Within HSE06 fit to orders, Monte Carlo, LiCuO2 in No. 227 (transition: Curie) is found to have a Curie temperature TC from exchange parameters fitted to HSE06 energies of magnetic configurations of 284 K.
Cs3CoFe3O8 in No. 1 (transition: Curie) was studied in HSE06 fit to orders, Monte Carlo (remark: from a doubtful fit), where its Curie temperature TC from exchange parameters fitted to HSE06 energies of magnetic configurations equals 889 K.
Gd2Mn2O7 in Imma was studied in HSE06 fit to orders, Monte Carlo, where its Curie temperature TC from exchange parameters fitted to HSE06 energies of magnetic configurations equals 51 K.
Within HSE06 fit to orders, Monte Carlo, LaBiFe2O6 in No. 146 (transition: Curie) is found to have a Curie temperature TC from exchange parameters fitted to HSE06 energies of magnetic configurations of 558 K.
In the lab, Y2Mn2O7 (Fd-3m) shows a Curie temperature of 15 K (pyrochlore, atypical ferromagnet, long-range order uncertain, DC susceptibility). Y2Mn2O7 in No. 227 (couplings: orders-hse06, transition: Curie, tesla: 5) was studied in HSE06 fit to orders, Monte Carlo, where its Curie temperature TC from exchange parameters fitted to HSE06 energies of magnetic configurations equals 47 K.
GdIBr in No. 160 (transition: Curie) was studied in HSE06 fit to orders, Monte Carlo, where its Curie temperature TC from exchange parameters fitted to HSE06 energies of magnetic configurations equals 357 K.
Cu2BeO4 in No. 227 (transition: Curie) was studied in HSE06 fit to orders, Monte Carlo, where its Curie temperature TC from exchange parameters fitted to HSE06 energies of magnetic configurations equals 168 K.
Within HSE06 fit to orders, Monte Carlo, V5Tc5O24 in No. 5 (transition: Curie) is found to have a Curie temperature TC from exchange parameters fitted to HSE06 energies of magnetic configurations of 159 K.
RbFeO2 in No. 9 (transition: Curie) was studied in HSE06 fit to orders, Monte Carlo, where its Curie temperature TC from exchange parameters fitted to HSE06 energies of magnetic configurations equals 788 K.